Calculated properties

crystal & symmetry & system & theory & result \\
\hline
Y2CrNiSi4 & Pmmn & (011) surface & DFT-r2SCAN & surface energy γ 1.48 J m⁻² \\
O3VZr & R-3, No. 148 & - & r2SCAN+U & site magnetic moment (max.) 2.20 μB; μ_0M 0.00 T; E(lowest non-FM order) − E(FM) -114 meV per magnetic atom \\